Computed values

r²SCAN gives Sc6CoTe2 in P-62m an average volume per atom of 21.7 Å^3/atom. r²SCAN predicts that MgPdAuGa in F-43m has a volume-specific absorption cross-section σ_abs/V of a small sphere in H₂O (400–700 nm) of 26 μm²/μm³ and a volume-specific absorption cross-section σ_abs/V of a small sphere in H₂O (700–1350 nm) of 1.4 μm²/μm³. r2SCAN+rVV10 predicts that Ruddlesden–Popper Cs2SnI2Cl2 has an electron mass m* in the basal (ab) plane of 0.25 m_0 and an effective mass of electrons along the crystallographic c axis of 2.8 m_0. r2SCAN+rVV10 gives Na3LuBr6 in P-31c a nearest-neighbour Lu–Br distance of 2.74 Å and a nearest-neighbour Na–Br distance of 2.88 Å. r2SCAN+rVV10 gives C28H46Pb in P-1 a number of 1s electrons per hydrogen atom in filled states of 0.7 and a H 1s-band center vs. VBM (occupied states) of -5.42 eV. r2SCAN+rVV10 shifted to the HSE06 gap gives RbTl2ZnCl5 in I4/mcm an ordinary refractive index at 589 nm of 2.00 and a nc(589 nm) of 1.95. r²SCAN predicts that CuTa2O6 in P-1 has an electron effective mass me* (9° off the b-axis) of 2.6 m_0 and a mn* at 9° to the bc-plane normal of 30 m_0. r²SCAN gives Ca2(Se2O5)(SeO3) in P-1 a second-order elastic constant C44 of 20.8 GPa, a second-order elastic constant C55 of 33.7 GPa, a second-order elastic constant C66 of 20.4 GPa, a second-order elastic constant C14 of 0.5 GPa, a second-order elastic constant C15 of -8.3 GPa and a second-order elastic constant C16 of -0.2 GPa.